Calculated properties

Task: estimate the B3LYP result for Zn16Ga7BO16N8 [Pm].
Answer: formation energy -1.26 eV/atom

Q: What does r2SCAN+rVV10 give for K3SbSe4 [R3c]?
A: The formation energy is -1.03 eV/atom.